DFT results

At the ωB97M-V//ωB97X-D3(BJ) level, gaseous Zn(NHtBu) (name: (tert-butylamido)zinc) shows a zinc 4s content of the orbital vacated by vertical electron removal of 62 %, a nitrogen 2p content of the orbital vacated by vertical electron removal of 18 %, a hole-orbital weight outside the occupied free-atom shells (vertical ionization) of 12 % and an rms radius of the orbital vacated by ionization without geometry relaxation of 1.9 angstrom. According to ωB97M-V//ωB97X-D3(BJ), gaseous Zn(EtCp) (name: (ethylcyclopentadienyl)zinc) has a zinc 4s content of the orbital vacated by vertical electron removal of 82 %, a carbon 2p content of the orbital vacated by vertical electron removal of 9 %, a hole-orbital weight outside the occupied free-atom shells (vertical ionization) of 7 % and an rms radius of the orbital vacated by ionization without geometry relaxation of 1.8 angstrom. At the ωB97M-V//ωB97X-D3(BJ) level, gaseous Zn(NH2) (name: amidozinc) shows a zinc 4s content of the orbital vacated by vertical electron removal of 62 %, a nitrogen 2p content of the orbital vacated by vertical electron removal of 23 %, a hole-orbital weight outside the occupied free-atom shells (vertical ionization) of 12 % and an rms radius of the orbital vacated by ionization without geometry relaxation of 1.8 angstrom. According to ωB97M-V//ωB97X-D3(BJ), gaseous Zn(allyl) (name: (allyl)zinc) has a zinc 4s content of the orbital vacated by vertical electron removal of 45 %, a carbon 2p content of the orbital vacated by vertical electron removal of 39 %, a carbon 2s content of the orbital vacated by vertical electron removal of 4 %, a hole-orbital weight outside the occupied free-atom shells (vertical ionization) of 11 % and an rms radius of the orbital vacated by ionization without geometry relaxation of 2.2 angstrom.